Simulation summary

BaAu₂SiSe₄ [#23], neutral Ba vacancy defect (Vac_Ba), supercell size: 32 atoms, reference: pure elements; r2SCAN meta-GGA; formation energy: 6.39 eV
Nb₃Si₂ [#127], Mn on the Si site (Mn_Si), 1 in every 12 substituted; vdW-DF-cx (remark: doubtful: it includes the strain energy of another functional's geometry); substitution energy: 1.71 eV
CoPd₂ [#71], (001) face, 8.1-Å-thick slab; BEEF-vdW; surface energy: 1.60 J/m2
NaAgO [Cmme], neutral Na vacancy, 24-atom cell, from the pure elements; DFT (PBEsol); formation energy: 2.41 eV
In4Se3S [Pm]; PET-MAD-S 1.6+D3(BJ) (machine-learned potential); bulk modulus: 30 GPa
paramontroseite VO2 [Pnma]; DFT (PBEsol); density of states within about 0.4 eV of the Fermi level: 0.511 states/eV per atom; spin polarisation near the Fermi level: 86.24 %; largest spin moment on one atom: 0.840 μB
Ba₄GeBr₄ [#2]; r2SCAN meta-GGA; volume: 43.9 Å³/atom
Mg4SeTe3 [R3m], (11-20) surface, 4.5 Å film; HSE06 hybrid DFT; electron affinity: 2.84 eV